The neutral V_Se defect (site 7 of 8) in TiSn2PtSe8 in P3m1, #156 (supercell size: 36 atoms, reference: pure elements) was studied in r2SCAN+rVV10, where its formation energy equals 1.53 eV.
Within DFT-PBEsol, a neutral Ti vacancy (site 1 of 2) in Ti4AlSiC2 in P-6m2 (32-atom cell, from the pure elements) is found to have a formation energy of 5.53 eV.